DFT results

| crystal | space group | system | functional | volume [A^3/atom] |
|---|---|---|---|---|
| Ca2AuO2Br | R-3m | -4.5% biaxial strain parallel to (0001) | DFT (r2SCAN) | 18.7 |
| ZrV2GaN | Cmcm | - | optPBE-vdW | 13.7 |
| Ta5W | P4/mmm | - | r2SCAN+rVV10 | 17.5 |
| GaBAl4N6 | Cm | - | vdW-DF3-opt2 | 9.9 |